Computed values

r²SCAN+rVV10 run on initially bare GaAs(110), after adsorbing 0.7 HCl per nm², 1.35 nm² cell finished: mean net atomic charge (Bader) before modification, surface As that gains 1 added H neighbors = -0.63 e, mean atoms-in-molecules (AIM) Bader charge after the modification for surface As having 1 added H in its coordination shell = -0.30 e, initial mean bond distance to back-bonded Ga neighbours, intact bonds, for surface As that takes up 1 added H = 2.435 Å, mean interatomic distance along intact As–Ga back bonds in the modified surface, for surface As binding 1 added H = 2.473 Å
r²SCAN+rVV10 run on short-circuited Ti(0001)/wurtzite Zn0.67Mg0.33O(0001)/Ti(0001) capacitor, 8 ML (cation planes), minority cation in zigzag chains, hcp Ti strained in-plane to the film, single domain, plane index counted from the interface P points away from (remark: not checked against measurements; an electrode reconstructed; an interface reacted) finished: Bader charge averaged over the cations in cation plane 7 = 1.11 e, Bader charge averaged over the cations in cation plane 8 = -0.16 e
RPBE//rev-vdW-DF2 run on the reaction AlH(CH3)2* → AlH(CH3)* + CH3* on Al-terminated θ-CuAl2(001) precovered with 3.8 (Cp) per nm², 1.83 nm² cell (remark: the barrier may be far too high, as the path may not begin at the reactant's lowest pose; the saddle has no imaginary mode on a rigid slab; the surface itself rearranges; the layer rearranges into a higher form than its reference, and a lower one may exist; the search may have missed a lower arrangement of the layer; it binds differently on the clean surface; the clean surface's cell may differ in width) finished: ΔE_TS relative to the clean surface (gas-phase reference for both) = 2.57 eV
RPBE + harmonic transition-state theory on rescaled r²SCAN geometries and vibrations run on hafnium nitride HfN (space group #225), Cl interstitial migration, host N pushed off its site and replaced by Cl in the relaxed initial state (remark: not checked against measurements; the small cell strains the interstitial, raising its energy; the small cell strains the saddle, raising its energy; most of the impurity would be trapped at vacancies, so a measured diffusivity would be lower) finished: log₁₀[D(100 °C)/(m² s⁻¹)] = -30.7, log₁₀[D(400 °C)/(m² s⁻¹)] = -20.2, log₁₀[D(800 °C)/(m² s⁻¹)] = -15.3, activation energy for diffusion from the Arrhenius slope at 400 °C = 1.74 eV, log10 of the diffusion pre-exponential factor D_0 (m²/s) at 400 °C = -7.2
PBEsol on HSE06 geometries run on rutile SnO2 (space group #136), Ca on the Sn site (Ca_Sn), charge 0, spin 1, about C2v symmetry, nucleus: Sn with 6 O at 1.96 to 2.14 Å, 2.14 Å from the atom with the most spin, mean of 2 alike (remark: the isotropic part lacks core polarization) finished: isotropic component of the tin-119 hyperfine tensor = 84.2 MHz, anisotropic ¹¹⁹Sn hyperfine coupling constant b (A∥ = a + 2b) = 2.00 MHz
r²SCAN + harmonic transition-state theory run on Ni-Al compound Ni2Al3 (space group #164), I interstitial migration, in its stable configuration I displaces Al and occupies its site, along [001], where diffusion is fastest, I2 pressure of 1 bar, dilute limit assumed, compound formation neglected (remark: not checked against measurements; the lowest interstitial has a host atom off its site, which may take a high barrier to reach; in the undisturbed crystal it would dissolve less, bind to vacancies much more strongly and perhaps move faster; one saddle of the network is mostly a move of host atoms, with an assumed prefactor; reaching this path from the most stable site may cost more) finished: log10 permeability in atoms/(m·s) at 100 °C = -63.3, log10 permeability in atoms/(m·s) at 400 °C = -27.5, log10 permeability in atoms/(m·s) at 800 °C = -10.7
RPBE//rev-vdW-DF2 run on reaction CoCp(CO)2* → Co(cyclo[CCHCHCHCH])(CO)2* + H* on Si-terminated CoSi2(111) precovered with 5.4 CH3 per nm², cell cross-section 1.49 nm^2 (remark: the surface itself rearranges; it binds differently on the clean surface) finished: ΔE_TS relative to the clean surface (gas-phase reference for both) = 0.62 eV
HSE06 on r²SCAN geometries run on amorphous indium gallium zinc oxide with an atomic ratio of In:Ga:Zn = 4:1:1, O atom (bonded to 2 In and 1 Ga; 2.33 Å from the defect) at interstitial H (charge +1; as a hydroxyl; nearest metals Ga at 2.3 Å, Ga at 2.6 Å, In at 2.7 Å, Zn at 3.2 Å and In at 3.2 Å) (remark: such values missed their lab check; a learned potential made the glass) finished: C_Q(¹⁷O) = 4.14 MHz
HSE06 on r²SCAN+rVV10 geometries run on polar orthorhombic (Pca21) HfO2 with Lu on 6.25% of the cation sites and compensating vacancies on 1.56% of the O sites, clamped to the polar phase's (001) plane at 0% biaxial strain, in its own lowest orientation, one quasi-random Hf30Lu2O63 cell (remark: not checked against measurements) finished: energy relative to the polar orthorhombic Pca2_1 film = 0.0 meV per formula unit
a mean-field microkinetic model on r²SCAN+rVV10//rev-vdW-DF2 (worse than guessing on published processes) run on thermal ALD of WSi2 on the Si-terminated (112) face of WSi2 in its tetragonal structure (WOF4 pulse then Si3H8 pulse), doses: 10 Pa for 2 s then 100 Pa for 10 s, with 5 s purges (remark: this model missed its lab check; some by-products' volatility is assumed; saturation is unsure, as dense layers rebuild the surface; no growth of WSi2, with solid SiO2 favoured; that may be false, as this functional puts deposition too far uphill) finished: net Si gain per ALD cycle at a substrate temperature of 200 °C = -0.041 atoms/nm², net W gain per ALD cycle at a substrate temperature of 200 °C = 0.033 atoms/nm²
PBEsol on r²SCAN geometries run on Ge on W's site in amorphous WSi2, mean over sites (remark: not checked against measurements; a learned potential made the glass; some hops differ from the host atom's; only 2 sites gave a value; sites were chosen for an easy hop of the host's atom) finished: binding energy with an adjacent tungsten vacancy, positive when binding is favorable = 0.28 eV
TASK run on a Ga vacancy near the interface of Al2O3 on Ga-terminated GaAs(001), 3.2 Å into the GaAs from interface 1, the upper cation-terminated (001) face of GaAs against Al2O3, at a site bonded to 4 As (remark: one site in one model; a metastable level in HSE06; includes a wider rearrangement of the stack; the defect moves or rebonds away from this site; not converged with the cell's size; the same calculation in HSE06 missed its lab check) finished: +3/+2 CTL relative to the GaAs VBM = 0.22 eV, +1/0 CTL relative to the GaAs VBM = 1.14 eV